Σ9 (221) twin boundary in B20 CoSi / r2SCAN + Landauer transport (remark: this method missed its lab check on pure metals' clean boundaries; sensitive to the cell, as the crystal has few channels; may not be converged) / specific resistance of one spin channel alone (spin up) 60.8 fΩ m² / specific resistance of one spin channel alone (spin down) 129 fΩ m²
Co at the Σ9 (221)[1-10] symmetric tilt grain boundary in fcc Rh, substituting for Rh, 1.15 solute atoms per nm² / LDA + Landauer transport (remark: the same calculation in r2SCAN missed its lab check on pure metals' clean boundaries; what a magnetic solute adds depends strongly on the functional; may not be converged) / specific resistance of one spin channel alone (spin up) 0.799 fΩ m² / specific resistance of one spin channel alone (spin down) 0.820 fΩ m²
Co at the Σ9 (221)[1-10] symmetric tilt grain boundary in fcc Cu, substituting for Cu, 1.3 solute atoms per nm² / r2SCAN + Landauer transport (remark: this method missed its lab check on pure metals' clean boundaries; the solute hardly binds there; the solute's site lies off the boundary plane; the functionals differ widely on the added resistance; what a magnetic solute adds depends strongly on the functional; may not be converged) / specific resistance of one spin channel alone (spin up) 0.502 fΩ m² / specific resistance of one spin channel alone (spin down) 0.607 fΩ m²
Co_Ru at the Σ7 (321)[-111] STGB in CsCl-type RuAl, solute coverage 1.0 atoms/nm² / PBEsol + Landauer transport (remark: the same calculation in r2SCAN missed its lab check on pure metals' clean boundaries; what a magnetic solute adds depends strongly on the functional; the functionals differ on the solute's moment; may not be converged; its magnetic state is unsure) / specific resistance of one spin channel alone (spin up) 1.92 fΩ m² / specific resistance of one spin channel alone (spin down) 1.92 fΩ m²
Mn_Si at the Σ9 (221)[1-10] STGB in fluorite-type CoSi2, solute coverage 0.79 atoms/nm² / r2SCAN + Landauer transport (remark: this method missed its lab check on pure metals' clean boundaries; what a magnetic solute adds depends strongly on the functional; the functionals differ on the solute's moment; may not be converged) / specific resistance of one spin channel alone (spin up) 5.62 fΩ m² / specific resistance of one spin channel alone (spin down) 5.59 fΩ m²